At the r2SCAN+rVV10//rev-vdW-DF2 level, the surface step MoOCl4* + Al* → MoOCl3* + AlCl* on an Mo(321) slab carrying 5.4 preadsorbed Al atoms per nm² (surface cell area 1.11 nm²) (remark: the same calculation in rev-vdW-DF2 missed its lab check on clean surfaces' barriers; the clean surface's value is doubtful; only an estimate, as no saddle converged) shows a transition-state destabilization relative to the clean surface, both energies referenced to the gas (positive = less stable) of 2.79 eV.